Calculated properties

monoclinic Na6CdSn2 in C2/m, 2 GPa | PBEsol | N(E) within ~0.2 eV of EF 0.152 states/eV per atom
monoclinic C4H6Se2 in P21/c | rVV10 | atomic volume 13 Å^3/atom
hexagonal NaAlAsH in P63mc | HSE06 | atomic volume 19 Å^3/atom
monoclinic MgHgZn2Te4 in C2 | PBE0 | calculated VBM–CBM gap 2.3 eV
monoclinic TiMnAu6 in C2/m | PET-OMat-S (machine-learned potential) (remark: without LO-TO splitting) | highest-frequency Γ mode without LO–TO splitting 187 1/cm
monoclinic Ni8Sn3 in C2/m | PBEsol | elastic-constant Debye temperature TD 349.6 K
orthorhombic Fe3Pt4Al in Pmmm | r2SCAN | heat of formation -0.5 eV per atom
trigonal CsGeO6Cl in P312, -1.6% uniaxial strain parallel to [11-20] | r²SCAN+D3(BJ) | conduction-band effective mass 0.72 mₑ
orthorhombic PbAg2GeO4 in I222 | PBEsol | calculated Eg (direct) 1.084 eV
tetragonal Ti4CoCu8Al3 in P4/mmm, 8 GPa | r2SCAN | magnetization M 0.3 Bohr magnetons per atom
orthorhombic InGa3P2Sb2 in Cmm2 | MACE-MPA-0 (machine-learned potential) | lowest ω_opt(Γ) (< 0 if imaginary) 55.50 1/cm
rhombohedral Ru3AlCo3 in R3m, -3.6% uniaxial strain parallel to [0001] | PBEsol+DMFT (remark: not the ground state) | largest long-lived d-shell local moment in the paramagnetic state 0.779 Bohr magnetons | maximum short-time (τ = 0) d-shell moment 1.636 Bohr magnetons | effective mass enhancement 1.846
MgZn5Se2Te4 in P3m1 | r2SCAN | calculated VBM–CBM gap 1.2 eV
ZrTiNi2Si2 in R3m, on the lattice of ZrTiPt2Si2 | r2SCAN | compression modulus 72 GPa
H2VO3 in C2/c, no spin | rev-vdW-DF2 | calculated VBM–CBM gap 0.0 eV
KBaMo6S6 in P-6 | r2SCAN | heat of formation -1.0 eV per atom
AlB2-type VB2 in P6/mmm, -1.6% biaxial strain in the (0001) plane | r2SCAN | (0001) out-of-plane strain 0.779 %
trigonal Mn2Fe3Al4 in P-3m1, 12 GPa | MACE-MPA-0 (machine-learned potential) | atomic volume 11 Å^3/atom
tetragonal NaCdAsO4 in I-4 | SevenNet-0 (machine-learned potential) | polycrystalline shear modulus in the Voigt-Reuss-Hill approximation 14.21 GPa | E_Hill 37.43 GPa | elastic stiffness coefficient c11 49.29 GPa | elastic stiffness coefficient c12 27.97 GPa | elastic stiffness coefficient c13 27.09 GPa | elastic stiffness coefficient c33 45.02 GPa
monoclinic C2P2O6S2 in C2/c, 6 GPa | HLE17 (remark: doubtful) | direction-averaged hole mass mh (harmonic mean) 1.159 mₑ
rhombohedral Ag8In3Sn in R3m, +1% uniaxial strain parallel to [0001] | TASK | N(E) within ~0.4 eV of EF 0.316 states/eV per atom
Ag4Cd4Bi in I4/mmm | r2SCAN | N(E) within ~0.2 eV of EF 0.276 states/eV per atom
monoclinic La4Pd3Rh in Cm, ordered, space group Cm | r2SCAN | N(E) within ~0.4 eV of EF 0.662 states/eV per atom
orthorhombic diniobium pentoxide in Pnma | PBEsol | conduction-band effective mass 1.03 mₑ [experimental value: Nb2O5 (α): electron mass 4 m_e (oxygen-deficient, n-type, Seebeck effect)]